According to r2SCAN meta-GGA, the 84 O atoms in a-In–Ga–Zn–O with cation ratio In:Ga:Zn = 1:3:6 (pristine, quenched model 8) (remark: not checked against measurements; a learned potential made the glass) has an atom-to-atom spread (1σ) of the initial-state O 1s shift of 0.39 eV, a lowest O 1s binding energy relative to the mean over O atoms (initial state) of -0.87 eV and a maximum initial-state O 1s binding-energy shift relative to the mean over these atoms of 1.15 eV.

According to r2SCAN meta-GGA, the 108 O atoms in amorphous In-Ga oxide (In:Ga = 3:1) (defect-free, quenched sample 8) (remark: not checked against measurements; a learned potential made the glass) has an atom-to-atom spread (1σ) of the initial-state O 1s shift of 0.32 eV, a lowest O 1s binding energy relative to the mean over O atoms (initial state) of -0.88 eV and a maximum initial-state O 1s binding-energy shift relative to the mean over these atoms of 0.66 eV.